Calculated properties

compound	system	functional	remark	oxygen-17 quadrupolar coupling C_Q [MHz]
non-crystalline InGaZnO4	O atom (bonded to 2 In and 1 Ga; 3.62 Å from the defect) at interstitial H (charge +1; as a hydroxyl; nearest metals Zn at 2.3 Å, Ga at 2.4 Å, Zn at 2.8 Å, In at 3.0 Å and Ga at 3.1 Å)	HSE06 on r2SCAN geometries	such values missed their lab check; a learned potential made the glass; the structure isn't a minimum in HSE06; includes a lasting rearrangement of the glass	4.19